Compound	Space group	Case	Functional	Electron affinity [eV]
ZnCoPdO4	Imma	(011) surface, ending in half a plane of Pd over Zn, from the bulk band edges	r2SCAN	4.51
vacancy-ordered double perovskite Rb2PdCl6	Fm-3m	(331) surface, ending in 2 Cl over RbCl, from the bulk band edges	HSE06	5.77
(101) La3FeO7 surface	Cmcm	terminated by half a plane of O, with O and O beneath, from the bulk band edges	HSE06	5.57
barium hexafluorogermanate (BaGeF6)	R-3m	(11-20)-oriented surface, terminated by 2 F, with BaGeF2 beneath, from the bulk band edges	HSE06	2.16
Sn2TeSe6	C2/m	(20-1) surface, ending in 3 Se over Sn2Te, from the bulk band edges	r²SCAN+rVV10	5.32
CaC2O4	Pmna	(001) surface, ending in CaO over 2 O, from the bulk band edges	HSE06	1.58
(110) MgH4C4O6 surface	C2/c	H-terminated, with O beneath, from the bulk band edges	HSE06	2.15
(31-42) Sr6ScGa(BO3)6 surface	R-3	terminated by 2 O, with Sr2B3O4 beneath, from the bulk band edges	r2SCAN	0.67
(001) Cu2Ga2TeSe3 surface	C2	Cu-terminated, with Te beneath, from the bulk band edges	HSE06	4.06
(10-17) InGeTe3 surface	R-3	Te-terminated, with Te (out of GeTe), Ge (out of GeTe), In, Te and Te beneath, from the bulk band edges	r²SCAN+rVV10	4.61
LaBiAl2O6	Imm2	(110) surface, ending in Bi0.5O1.5 (out of BiO2) over Al, from the bulk band edges	r2SCAN	2.86
MgCd4Te5	R3m	(01-120) surface, ending in MgCd4Te5 over MgCd4Te5, from the bulk band edges	HSE06	4.03
(010) ferroelectric tin thiohypodiphosphate surface	-	terminated by half a plane of S, with half a plane of S and SnP beneath, from the bulk band edges	HSE06	3.57
(010) Sb3AsS6 surface	Pmc2_1	S-terminated, with Sb, S, S and Sb beneath, from the bulk band edges	HSE06	4.73
magnesium sesquicarbide (Mg2C3)	C2/m	(20-1)-oriented surface, C-terminated, with Mg, C and Mg beneath, from the bulk band edges	r2SCAN	2.21
Cu2ZnSiSe2S2	C2	(100) surface, ending in half a plane of Cu over SeS, from the bulk band edges	r2SCAN	3.47
(110) antifluorite rubidium oxide surface	Fm-3m	terminated by half a plane of Rb2O, with Rb2O beneath, from the bulk band edges	r²SCAN+rVV10	0.40
Na2S2O6·2H2O	Pnma	(001) surface, ending in 2 H over O, from the bulk band edges	HSE06	0.95
(11-1) CaCoN3 surface	C2/m	N-terminated, with N and CaCoN beneath, from the bulk band edges	r2SCAN	3.08
(110) beta-cesium tin iodide surface	-	terminated by half a plane of Sn2I2, with I beneath, from the bulk band edges	r²SCAN+rVV10	3.87
(100) MgMo2O5 surface	Cmcm	terminated by half a plane of MgMo2O5, with MgMo2O5 beneath, from the bulk band edges	r²SCAN+U	2.95
Y3VO7	C2221	(011) surface, ending in O over O, O and 3 O, from the bulk band edges	HSE06	4.20
Cu2Al2Te3Se	C2	(110) surface, ending in Cu over Te and Cu, from the bulk band edges	r²SCAN+rVV10	3.53
(-111) Cu4NiSi2S7 surface	P1	S-terminated, with Ni beneath, from the bulk band edges	HSE06	4.64